With rev-vdW-DF2, we obtain for Ni2CrS4 (I-42m, #121) an electronic density of states near the Fermi level (within about 0.2 eV) of 0.878 states/eV per atom.